DFT results

Crystal; Space group; System; Functional; Remark; Result
Si–Si oxidation by HO2⁻(aq) in silicon modeled as the Si(SiH3)F2-SiH3 cluster; -; reactants plus 4 explicit H2O, etchant conc. 1 M, multistep oxidative route; B3LYP-D4/C-PCM; "this method missed its lab check; a deeper minimum may come first, from which it would be higher"; Gibbs energy rise at 25 °C (between the two points that set ωB97M-V's barrier) 22.4 kJ/mol
scandium(III) nitride (ScN); Fm-3m, cubic; under uniaxial tension along [110], all other stress components relaxed; DFT (r2SCAN); "on a k-mesh that may miss the band edges; past the first instability in r2SCAN"; "theoretical band gap (at 22.5% tensile strain) 0.00 eV; theoretical band gap (at 25% tensile strain) 0.00 eV; theoretical band gap (at 27.5% tensile strain) 0.00 eV; theoretical band gap (at 30% tensile strain) 0.00 eV; theoretical band gap (at 32.5% tensile strain) 0.00 eV; theoretical band gap (at 35% tensile strain) 0.00 eV"
chlorine-passivated Si(100)-2×1 surface with one chlorine atom on each dimer atom; -; "etch step (*Si)SiCl3 + H2O(g) → *SiH + SiCl3(OH)(g) (H2O breaking the last Si-Si back bond; once the site has reacted with 2 Cl2), computational cell spanning 1.18 nm² in the surface plane"; r²SCAN+rVV10; "includes the strain of a crowded layer; may include the relief of strain in an etched pit"; zero-point correction to the reaction energy (from the separated reactants to the separated products) 0.00 eV
ZrSiO4 in the amorphous state; -; reaction Zr-O + NH3 → Zr-NH2 + H-O of one molecule with one Zr-O bond, single reaction site picked for a low TS: breaking bond 1.98 Å, first shell of attacked Zr 6 O, first shell of leaving O 2 Zr, angle at leaving atom 103°; PBE0-D3(BJ) on r²SCAN+rVV10 geometries; "barely checked against measurements; a learned potential made the glass; other bonds change too; probably about 0.2 eV too low, to judge by coupled cluster on molecules; the search is unsure in glasses with a metal; the attacked bond doesn't fully break"; "transition-state energy (relative to the free gas and the empty glass) 0.05 eV; activation barrier (from the molecule's lowest state beside the bond) 1.28 eV"
one additional S atom incorporated in an amorphous Ti35Si22N43 matrix; -; one simulation cell, energetically preferred site, four Ti atoms at 2.42, 2.45, 2.49 and 2.59 Å, ZPE neglected; RPBE on rescaled r²SCAN geometries; "not checked against measurements; a site's energy may be too low, if the glass itself settled; a most stable site has a host atom moved to another place, and a lower one may have been missed; a learned potential made the glass"; solution energy at the most stable site (per atom, from triplet S2 gas) -1.10 eV
amorphous GeO2; -; reaction Ge-O + HBr → Ge-Br + H-O of one molecule with one Ge-O bond, at one 1.76 Å bond picked as typical, with the attacked Ge bonded to 4 O, and the leaving O to 2 Ge at an angle of 116° to the bond; transition-state theory on r²SCAN+rVV10; "not checked against measurements; a learned potential made the glass; may be several orders of magnitude too high; the highest of 2 saddles; rough, as the saddle's unstable mode wasn't resolved; the attacked bond doesn't fully break; no tunnelling or back reaction"; "log10 of the rate constant in s⁻¹ (once the molecule is beside the bond, 25 °C) 1.4; log10 of the rate per bond in s⁻¹ (in equilibrium with the gas at 1 bar, 25 °C) -5.7"
zinc-blende gallium monoarsenide; -; defect pair of Te replacing As and C replacing As, charge 0, atom: Te with 4 Ga at 2.67 to 2.76 Å, part of the defect; r²SCAN ΔSCF; "such values missed their lab check, which had only other elements; one k-point can split like atoms by about 0.3 eV"; "core-level Te 3d binding-energy shift (relative to Te on As's site at charge +1) -0.31 eV; initial-state part of the Te 3d shift (relative to Te on As's site at charge +1) -0.31 eV; final-state (screening) part of the Te 3d shift (relative to Te on As's site at charge +1) 0.00 eV"
Cl/Si0.5Ge0.5(100)-(2×1) with two Cl per dimer, one on each atom; -; "C atom (in C4H10Ga; bonded to 2 H, C and Ga; one of 2 alike) of reacted GaEt3 (split into C4H10ClGa (with Cl from the slab, on Cl) and C2H5 (on Ge)), surface coverage 0.82 nm⁻²"; r²SCAN ΔSCF on r²SCAN+rVV10 geometries; "not checked against measurements; one random arrangement of the alloy; other products may be lower"; "core-level C 1s binding-energy shift (relative to C bonded to 2 H, C and Ga in gaseous GaEt3) -0.36 eV; initial-state part of the C 1s shift (relative to C bonded to 2 H, C and Ga in gaseous GaEt3) 1.06 eV; final-state (screening) part of the C 1s shift (relative to C bonded to 2 H, C and Ga in gaseous GaEt3) -1.42 eV"